Formula, System, Theory, Remark, Result
m-HfO2, "substitutional Br impurity at the O site, O site surrounded by 3 Hf atoms averaging 2.08 Å away, m_tot(q = +1) = 0 μB, m_tot(q = 0) = 1 μB", HISS, the host also self-traps holes; such values missed their lab check, emission width at 0 K (hole capture at charge 0) 0.54 eV
gaseous BBr2I⁺, "doublet, cation of: dibromoiodoborane", ωB97X-D3(BJ), -, harmonic wavenumber (mode 1 of 6 in ascending order) 97 cm-1; harmonic wavenumber (mode 2 of 6 in ascending order) 129 cm-1; harmonic wavenumber (mode 3 of 6 in ascending order) 261 cm-1; harmonic wavenumber (mode 4 of 6 in ascending order) 318 cm-1; harmonic wavenumber (mode 5 of 6 in ascending order) 637 cm-1; harmonic wavenumber (mode 6 of 6 in ascending order) 986 cm-1